MACE-MPA-0 (machine-learned potential) gives Co₅AlNb₂ (C222, orthorhombic) a volume of 12.8 Å³ per atom.
PET-OMat-S (machine-learned potential) gives Al₈Pt₄RhIr (P2/m, monoclinic) a volume of 15.4 Å³ per atom.
PBEsol predicts that Rh₃CoMg₄Si₂ (Amm2, orthorhombic) has a volume of 15.4 Å³ per atom.
PET-OMat-S (machine-learned potential) gives Ag₈Ge (I4/mmm, tetragonal) a volume of 17.8 Å³ per atom.